Compound, Symmetry, Case, Theory, Remark, Result
Ca3Mg4 intermetallic, P63/m, "(0001)-oriented surface, 10.9 Å thin film", LDA, doubtful, density of states within about 0.2 eV of the Fermi level 0.940 states/eV per atom
magnesium ruthenium cobalt silicide MgRuCoSi, F-43m, "(110)-oriented surface, 10.3 Å thin film", HISS, -, density of states within about 0.2 eV of the Fermi level 0.312 states/eV per atom
ScPt2Si2, P4/nmm, -, r2SCAN+SOC, -, density of states within about 0.2 eV of the Fermi level 0.464 states/eV per atom
AgCu2Al intermetallic, Pmmn, "(100)-oriented surface, 6.4 Å thin film", r²SCAN, doubtful, density of states within about 0.2 eV of the Fermi level 0.424 states/eV per atom
iron silicide Fe5Si, P-3m1, -, EV93, -, density of states within about 0.2 eV of the Fermi level 0.723 states/eV per atom; spin polarisation near the Fermi level -19.54 %; largest spin moment on one atom 2.406 μB
(110)-oriented Y6AsN2S2 surface, C2/m, 15.9 Å thin film, r²SCAN, -, density of states within about 0.2 eV of the Fermi level 0.422 states/eV per atom
CaMg2Ir intermetallic, Cmcm, "(010)-oriented surface, 10.2 Å thin film", PBEsol, doubtful, density of states within about 0.2 eV of the Fermi level 0.492 states/eV per atom
palladium zirconium arsenide PdZrAs2, P4/nmm, -, PBEsol, -, density of states within about 0.2 eV of the Fermi level 0.566 states/eV per atom
hafnium zinc silicide Hf2ZnSi, P21/m, "(110)-oriented surface, 8.9 Å thin film", PBEsol, -, density of states within about 0.2 eV of the Fermi level 0.757 states/eV per atom
HfAuIn intermetallic, Cmcm, -, rev-vdW-DF2, -, density of states within about 0.2 eV of the Fermi level 0.395 states/eV per atom
barium iridium oxide Ba6IrO2, C2/m, -, r²SCAN, -, density of states within about 0.2 eV of the Fermi level 0.717 states/eV per atom
(10-10)-oriented Pd6Ge2Sb surface, P-62m, 6.2 Å thin film, r²SCAN, -, density of states within about 0.2 eV of the Fermi level 0.312 states/eV per atom
Cu2SnP2, P-3m1, -, r2SCAN+D3(BJ), -, density of states within about 0.2 eV of the Fermi level 0.399 states/eV per atom
RhCu3 intermetallic, I4/mmm, "(100)-oriented surface, 7.3 Å thin film", vdW-DF3-opt1, -, density of states within about 0.2 eV of the Fermi level 0.853 states/eV per atom
Hf2ZrNi intermetallic, P4/mmm, "(110)-oriented surface, 11.2 Å thin film", WC, -, density of states within about 0.2 eV of the Fermi level 0.958 states/eV per atom
Sc4RuZnGa2 intermetallic, R-3m, "(10-10)-oriented surface, 4.0 Å thin film", BEEF-vdW, -, density of states within about 0.2 eV of the Fermi level 1.024 states/eV per atom
TaNbAgS4, P3m1, "sheet, 2 layers", HSE06+D3(BJ), -, density of states within about 0.2 eV of the Fermi level 0.291 states/eV per atom
Ta2Pt3S2Se8, C2/m, "2D form, layer count 2", N12, -, density of states within about 0.2 eV of the Fermi level 0.263 states/eV per atom
MgIr2Zn6 intermetallic, -, "(11-20) surface slab, ~7 Å thick ({10-10} of the parent hexagonal lattice)", LDA, doubtful, density of states within about 0.2 eV of the Fermi level 0.348 states/eV per atom
Sr2Ca6Ir, Fm-3m, "(111) surface, 19.5 Å film", optB88-vdW, doubtful, density of states within about 0.2 eV of the Fermi level 0.586 states/eV per atom
MgTi2Ir2 intermetallic, P4/mbm, -, BEEF-vdW, -, density of states within about 0.2 eV of the Fermi level 0.725 states/eV per atom
CrAl3, P63/mmc, "(0001) surface, 6.8 Å film", PBEsol+SOC, -, "density of states within about 0.2 eV of the Fermi level 0.683 states/eV per atom; largest spin moment on one atom 2.025 μB; largest orbital moment on one atom, in size 0.011 μB"
indium gold antimonide InAu2Sb, R-3m, -, r2SCAN+SOC, -, density of states within about 0.2 eV of the Fermi level 0.433 states/eV per atom; mean Fermi velocity 10.76 10⁵ m/s
Y5NiAu4 intermetallic, P4/mmm, "(110)-oriented surface, 5.0 Å thin film", r2SCAN+rVV10, -, density of states within about 0.2 eV of the Fermi level 0.953 states/eV per atom
NbNi3 intermetallic, P63/mmc, "(0001)-oriented surface, 4.3 Å thin film", r2SCAN+rVV10, -, density of states within about 0.2 eV of the Fermi level 0.470 states/eV per atom
Ta7Nb intermetallic, I4/mmm, "(100)-oriented surface, 7.0 Å thin film", PBEsol, doubtful, density of states within about 0.2 eV of the Fermi level 1.215 states/eV per atom
CoNi2Sn4 intermetallic, C2/m, "(110)-oriented surface, 7.6 Å thin film", HSEsol+SOC, -, density of states within about 0.2 eV of the Fermi level 0.490 states/eV per atom
RhCo2Al4 intermetallic, R-3m, "(10-11)-oriented surface, 10.4 Å thin film", r²SCAN, -, density of states within about 0.2 eV of the Fermi level 0.498 states/eV per atom; spin polarisation near the Fermi level -24.02 %; largest spin moment on one atom 1.425 μB
WPd2 intermetallic, Immm, -, HSE06, -, density of states within about 0.2 eV of the Fermi level 0.427 states/eV per atom; mean Fermi velocity 6.515 10⁵ m/s
Zr2NiAsP, P63/mmc, "(11-20) surface, 5.7 Å film", r²SCAN, -, density of states within about 0.2 eV of the Fermi level 0.599 states/eV per atom
scandium oxide Sc2O, P-3m1, "(11-20)-oriented surface, 8.0 Å thin film", r²SCAN, -, density of states within about 0.2 eV of the Fermi level 0.958 states/eV per atom
titanium iridium germanide TiIrGe, Pnma, "(010)-oriented surface, 5.9 Å thin film", r²SCAN, -, density of states within about 0.2 eV of the Fermi level 0.624 states/eV per atom